Computed values

- the aqueous conversion of [TeO2(OH)4]²⁻ (octahedral, singlet) to [TeO3(OH)2]²⁻ (trigonal bipyramidal, singlet), balanced by liquid water: r2SCAN-D4/SMD//B3LYP-D4 with no outer waters (remark: not checked against measurements) standard Gibbs energy difference (products − reactants) at 25 °C 9.2 kJ mol⁻¹
- the aqueous conversion of [B(C2O4)(OH)(H2O)] (tetrahedral, singlet, ligand bound by 2 carboxyl O) to [B(C2HO4)(OH)2(H2O)] (tetrahedral, singlet, ligand bound by 1 carboxyl O, protonated at carboxyl O), balanced by liquid water; ligand, in any protonation state: oxalate: r2SCAN-D4/SMD//B3LYP-D4 with no outer waters (remark: not checked against measurements) standard Gibbs energy difference (products − reactants) at 25 °C 28.3 kJ mol⁻¹
- aqueous conversion of [Ni(C3H3O4)(H2O)4]⁺ (octahedral, triplet, ligand bound by 2 carboxyl O, protonated at carboxyl O) to [Ni(C3H3O4)(H2O)5]⁺ (octahedral, triplet, ligand bound by 1 carboxyl O, protonated at carboxyl O), balanced by liquid water; ligand, in any protonation state: malonate: LC-ωPBE-D3(BJ)/SMD//B3LYP-D4 with no outer waters (remark: not checked against measurements) standard Gibbs energy difference (products − reactants) at 25 °C 4.2 kJ mol⁻¹
- aqueous conversion of [In(C6H8N3O2)(H2O)3]²⁺ (octahedral, singlet, ligand bound by 1 amine N, 1 carboxyl O and 1 ring N, protonated at ring N) to [In(C6H10N3O2)(OH)2(H2O)3]²⁺ (octahedral, singlet, ligand bound by 1 carboxyl O, protonated at amine N and ring N ×2), balanced by liquid water; ligand, in any protonation state: L-histidinate: r2SCAN-D4/SMD//B3LYP-D4 with no outer waters (remark: not checked against measurements) standard Gibbs energy difference (products − reactants) at 25 °C 9.3 kJ mol⁻¹
- aqueous conversion of [MoO3F2(H2O)]²⁻ (distorted octahedral, singlet) to [MoO2F2(OH)2]²⁻ (octahedral, singlet), balanced with H2O(l): LC-ωPBE-D3(BJ)/SMD//B3LYP-D4 with no outer waters (remark: not checked against measurements) standard Gibbs energy difference (products − reactants) at 25 °C 4.9 kJ mol⁻¹
- the aqueous conversion of [In(C3H3O4)(H2O)5]²⁺ (octahedral, singlet, ligand bound by 1 carboxyl O, protonated at carboxyl O) to [In(C3H3O4)(H2O)4]²⁺ (octahedral, singlet, ligand bound by 2 carboxyl O, protonated at carboxyl O), balanced by liquid water; ligand, in any protonation state: malonate: r2SCAN-D4/SMD//B3LYP-D4 with no outer waters (remark: not checked against measurements) standard Gibbs energy difference (products − reactants) at 25 °C 13.6 kJ mol⁻¹
- aqueous conversion of [Zr(C4H3O6)(OH)(H2O)3] (pentagonal bipyramidal, singlet, ligand bound by 1 alcohol O and 2 carboxyl O, protonated at alcohol O) to [Zr(C4H4O6)(OH)2(H2O)] (octahedral, singlet, ligand bound by 1 alcohol OH and 2 carboxyl O, protonated at alcohol O and coordinated alcohol O), balanced by liquid water; ligand, in any protonation state: L-tartrate: LC-ωPBE-D3(BJ)/SMD//B3LYP-D4 with no outer waters (remark: not checked against measurements) standard Gibbs energy difference (products − reactants) at 25 °C 0.7 kJ mol⁻¹
- aqueous conversion of [Co(SO4)(H2O)5]⁺ (octahedral, singlet, ligand bound by 1 sulfuryl O) to [Co(HSO4)(OH)(H2O)4]⁺ (octahedral, quintet, ligand bound by 1 sulfuryl O, protonated at sulfuryl O), balanced by liquid water; ligand, in any protonation state: sulfate: ωB97M-V/SMD//B3LYP-D4 with no outer waters (remark: not checked against measurements) standard Gibbs energy difference (products − reactants) at 25 °C 41.1 kJ mol⁻¹
- the aqueous conversion of [CoCl(OH)(H2O)4]⁺ (octahedral, singlet) to [CoCl(OH)(H2O)3]⁺ (trigonal bipyramidal, quintet), balanced by liquid water: PBE0-D3(BJ)/SMD//B3LYP-D4 with no outer waters (remark: not checked against measurements; a closed shell was kept, though an open one is lower; a species may have a lower form) standard Gibbs energy difference (products − reactants) at 25 °C -27.1 kJ mol⁻¹
- the aqueous conversion of [Co(C2H6O7P2)(H2O)4] (octahedral, quartet, ligand bound by 2 phosphoryl O, protonated at alcohol O and phosphoryl O ×2) to [Co(C2H6O7P2)(H2O)3] (octahedral, quartet, ligand bound by 1 alcohol OH and 2 phosphoryl O, protonated at coordinated alcohol O and phosphoryl O ×2), balanced by liquid water; ligand, in any protonation state: 1-hydroxyethane-1,1-diphosphonate: PBE0-D3(BJ)/SMD//B3LYP-D4 with no outer waters (remark: not checked against measurements) standard Gibbs energy difference (products − reactants) at 25 °C 3.8 kJ mol⁻¹
- conversion of singlet octahedral [ZnCl(H$_{2}$O)$_{5}$]⁺ to singlet trigonal bipyramidal [ZnCl(H$_{2}$O)$_{4}$]⁺ in aqueous solution, balanced with H2O(l): PBE0-D3(BJ)/SMD//B3LYP-D4 with no outer waters (remark: not checked against measurements) standard Gibbs energy difference (products − reactants) at 25 °C -2.3 kJ mol⁻¹
- aqueous conversion of [Sr(OH)(H2O)7]⁺ (distorted square antiprismatic, singlet) to [Sr(OH)(H2O)6]⁺ (pentagonal bipyramidal, singlet), balanced with H2O(l): r2SCAN-D4/SMD//B3LYP-D4 with no outer waters (remark: not checked against measurements) standard Gibbs energy difference (products − reactants) at 25 °C 12.9 kJ mol⁻¹
- aqueous conversion of [Ti(C5H7O2)(OH)3(H2O)] (distorted octahedral, singlet, ligand bound by 2 carbonyl O) to [Ti(C5H7O2)(OH)3] (trigonal bipyramidal, singlet, ligand bound by 2 carbonyl O), balanced by liquid water; ligand, in any protonation state: acetylacetonate: ωB97M-V/SMD//B3LYP-D4 with no outer waters (remark: not checked against measurements) standard Gibbs energy difference (products − reactants) at 25 °C 5.8 kJ mol⁻¹
- the aqueous conversion of [Bi(C6H5O7)(H2O)4] (capped trigonal prismatic, singlet, ligand bound by 1 alcohol O and 2 carboxyl O, protonated at carboxyl O) to [Bi(C6H5O7)(H2O)5] (dodecahedral, singlet, ligand bound by 1 alcohol O and 2 carboxyl O, protonated at carboxyl O), balanced by liquid water; ligand, in any protonation state: citrate: ωB97M-V/SMD//B3LYP-D4 with 12 explicit outer waters and a learned potential's vibrations (remark: not checked against measurements; unsure by about 10 kJ/mol) standard Gibbs energy difference (products − reactants) at 25 °C 2.0 kJ mol⁻¹
- aqueous conversion of [Hf(C6H4O2)(OH)3(H2O)]⁻ (distorted octahedral, singlet, ligand bound by 2 phenolic O) to [Hf(C6H4O2)(OH)3]⁻ (trigonal bipyramidal, singlet, ligand bound by 2 phenolic O), balanced by liquid water; ligand, in any protonation state: catecholate: ωB97M-V/SMD//B3LYP-D4 with no outer waters (remark: not checked against measurements) standard Gibbs energy difference (products − reactants) at 25 °C 13.7 kJ mol⁻¹
- the aqueous conversion of [Cu(P2O7)(H2O)4]²⁻ (octahedral, doublet, ligand bound by 2 phosphoryl O) to [Cu(HP2O7)(OH)(H2O)2]²⁻ (square pyramidal, doublet, ligand bound by 2 phosphoryl O, protonated at phosphoryl O), balanced by liquid water; ligand, in any protonation state: pyrophosphate: r2SCAN-D4/SMD//B3LYP-D4 with no outer waters (remark: not checked against measurements) standard Gibbs energy difference (products − reactants) at 25 °C 10.7 kJ mol⁻¹